GaNiNd3S7 (P63), at T = 300 K
functional: r²SCAN
κ_lat (a axis): 1.3 W/(m·K)
phonon thermal conductivity along b: 1.3 W/(m·K)
phonon thermal conductivity parallel to c: 2.4 W/(m·K)